{"formula": "TaNi3Al2", "sg": "#123", "xc": "PBEsol", "atomic volume [Å3/atom]": 12.4}